Calculated properties

| compound | space group | theory | bulk modulus [GPa] |
|---|---|---|---|
| V3CrRu4 | Im-3m | DFT-PBEsol | 267 |
| CaTl2PbBr6 | R3 | DFT-r2SCAN | 21 |
| Ti6CuTe2 | P-62m | PET-MAD-S 1.6 (machine-learned potential) | 122 |
| Co2FeGe | Pm-3m | PET-OMat-S (machine-learned potential) | 164 |
| CuPd4O8 | R3m | DFT-PBEsol | 125 |
| Sr2Cu2ScAlN2 | Imma | DFT-PBEsol | 71 |
| Sr2Nb2O7 | C2/m | DFT-PBEsol | 83 |
| Sn3SiO8 | Immm | SevenNet-l3i5 (machine-learned potential) | 185 |